DFT results

We ran DFT (r2SCAN) on rhombohedral double perovskite Ba2BiO6Sb and found that its ρ is 7.39 g cm⁻³, its energy above the lowest-energy combination of other phases is -42 meV/atom and its E_coh is 4.81 eV/atom.

When ordered HgTe0.8Se0.2 (space group R3m) is calculated with DFT (r2SCAN), the ρ is 7.71 g cm⁻³, the energy above the lowest-energy combination of other phases is 10 meV/atom, the E_coh is 1.59 eV/atom and the density of states at the Fermi energy is 0.01 per eV per atom.

We ran r²SCAN+U on Ba3Cr4O32P8Sr (space group C2/m) and found that its ρ is 3.89 g cm⁻³ and its energy above the lowest-energy combination of other phases is 14 meV/atom.

When Al3Ca3O14SbSi2 (space group P321) is calculated with DFT (r2SCAN), the ρ is 3.66 g cm⁻³, the energy above the lowest-energy combination of other phases is 3 meV/atom and the E_coh is 6.07 eV/atom.